First-principles data

Task: estimate the r2SCAN meta-GGA result for RhIrO$_{4}$ (rhodium iridium oxide) (#13).
Answer: spectral width of the hyperbolic region 0.00 eV, chroma √(a*² + b*²) 7, L* colour parameter 64, a* -2, b* value 6 and lowest principal plasma energy 0.98 eV

Task: estimate the r2SCAN+rVV10 result for YPoSe (#71).
Answer: spectral width of the hyperbolic region 1.89 eV, chroma √(a*² + b*²) 12, L* colour parameter 67, a* 7, b* value 10 and lowest principal plasma energy 0.33 eV

Q: What does r2SCAN+rVV10 give for Cs$_{2}$BiSe$_{6}$ (cesium bismuth selenide) (#148)?
A: The spectral width of the hyperbolic region is 0.00 eV, the chroma √(a*² + b*²) is 8, the L* colour parameter is 56, the a* is -7, the b* value is 4 and the lowest principal plasma energy is 1.96 eV.

Q: What does r2SCAN meta-GGA give for BaBeSn3 (Pm-3m)?
A: The spectral width of the hyperbolic region is 0.00 eV, the chroma √(a*² + b*²) is 7, the L* colour parameter is 90, the a* is 1, the b* value is 7 and the lowest principal plasma energy is 6.36 eV.

Q: What does r2SCAN meta-GGA give for the Li-Mg-In compound LiMgIn$_{2}$ (#123)?
A: The spectral width of the hyperbolic region is 0.00 eV, the chroma √(a*² + b*²) is 8, the L* colour parameter is 85, the a* is 7, the b* value is -4 and the lowest principal plasma energy is 7.20 eV.

Q: What does r2SCAN meta-GGA give for the Sr-Pt-Cd compound SrPtCd (#62)?
A: The spectral width of the hyperbolic region is 0.00 eV, the chroma √(a*² + b*²) is 4, the L* colour parameter is 75, the a* is 4, the b* value is -1 and the lowest principal plasma energy is 3.75 eV.

Q: What does r2SCAN+rVV10 give for Y$_{3}$Ge$_{2}$S$_{3}$ (#139)?
A: The spectral width of the hyperbolic region is 0.76 eV, the chroma √(a*² + b*²) is 11, the L* colour parameter is 62, the a* is 11, the b* value is 3 and the lowest principal plasma energy is 0.45 eV.

Task: estimate the r2SCAN meta-GGA result for the Mg-Cu-Al compound Mg$_{2}$CuAl$_{3}$ (#166).
Answer: spectral width of the hyperbolic region 0.00 eV, chroma √(a*² + b*²) 2, L* colour parameter 90, a* 0.00, b* value -2 and lowest principal plasma energy 5.58 eV

Task: estimate the r2SCAN meta-GGA result for LaIrSi-type BaPtAs.
Answer: spectral width of the hyperbolic region 0.00 eV, chroma √(a*² + b*²) 1, L* colour parameter 69, a* 1, b* value 1 and lowest principal plasma energy 1.52 eV

Task: estimate the r2SCAN+rVV10 result for the Nb-Pd-Pt compound Nb$_{6}$PdPt (#200).
Answer: spectral width of the hyperbolic region 0.00 eV, chroma √(a*² + b*²) 2, L* colour parameter 85, a* -1, b* value -1 and lowest principal plasma energy 2.86 eV

Task: estimate the r2SCAN meta-GGA result for BaCu$_{6}$As$_{2}$ (barium copper arsenide) (#123).
Answer: spectral width of the hyperbolic region 0.00 eV, chroma √(a*² + b*²) 7, L* colour parameter 74, a* -3, b* value 7 and lowest principal plasma energy 3.62 eV

Task: estimate the r2SCAN meta-GGA result for CaAu$_{3}$Ge (calcium gold germanide) (#129).
Answer: spectral width of the hyperbolic region 0.00 eV, chroma √(a*² + b*²) 9, L* colour parameter 83, a* 1, b* value 9 and lowest principal plasma energy 4.59 eV

Q: What does r2SCAN meta-GGA give for the Ca-Mg-Au compound CaMg$_{2}$Au (#62)?
A: The spectral width of the hyperbolic region is 0.00 eV, the chroma √(a*² + b*²) is 1, the L* colour parameter is 89, the a* is 1, the b* value is 0.00 and the lowest principal plasma energy is 2.51 eV.

Q: What does r2SCAN+rVV10 give for Zr2Si (I4/mcm)?
A: The spectral width of the hyperbolic region is 0.00 eV, the chroma √(a*² + b*²) is 4, the L* colour parameter is 76, the a* is 4, the b* value is 0.00 and the lowest principal plasma energy is 2.81 eV.

Q: What does r2SCAN meta-GGA give for WCoP (Pnma)?
A: The spectral width of the hyperbolic region is 0.00 eV, the chroma √(a*² + b*²) is 5, the L* colour parameter is 78, the a* is -1, the b* value is 5 and the lowest principal plasma energy is 1.92 eV.

Task: estimate the r2SCAN meta-GGA result for B2 YZn.
Answer: spectral width of the hyperbolic region 0.00 eV, lowest principal plasma energy 4.45 eV, −ε′/ε″ (633 nm) 0.00 and reflectance (633 nm) 50 %